Simulation summary

| formula | space group | case | theory | remark | result |
|---|---|---|---|---|---|
| Au2N4SeTe | P1 | - | r²SCAN+D3(BJ) | doubtful | hole mass (harmonic mean over directions) 1.609 m_e |
| CdMgO8Zn6 | P3m1 | neutral antisite Cd on the Zn sublattice (CdZn) (site 2 of 2), 32-atom cell, from the pure elements | r2SCAN | - | defect formation energy 1.26 eV |
| GaPdRhTi | I-4m2 | neutral antisite Ti on the Ga sublattice (TiGa), 32-atom cell, from the pure elements | r2SCAN | - | defect formation energy 0.89 eV |
| Ca2In3 | Fdd2 | - | r2SCAN | - | density of states within about 0.2 eV of the Fermi level 0.418 states/eV per atom |
| Ir5Rh4 | I4/mmm | - | PET-MAD-S 1.6 (machine-learned potential) | without LO-TO splitting | top optical phonon 210 cm⁻¹ |
| GeNiP3 | Cc | - | LDA | - | density of states within about 0.4 eV of the Fermi level 0.298 states/eV per atom |
| Ir2AuSi2 | I4/mmm | As substituting for Si, 1 in 18 | HSE06 | - | density of states within about 0.4 eV of the Fermi level 0.148 states/eV per atom |
| CsMg2Cd2As3 | P4mm | neutral As vacancy (next to 4 Mg), 32-atom cell | HSE06 | - | calculated widest gap near the Fermi level 1.111 eV; calculated gap between filled and empty levels 0.000 eV |